DFT results

| Crystal | Space group | Case | Theory | one-shot GW gap E_g to which the spectrum is adjusted [eV] |
|---|---|---|---|---|
| Lu₂CdSe₄ | Fd3̄m | gap: G0W0, wavelength: 589, thickness: 500 | G0W0 from r2SCAN | 2.02 |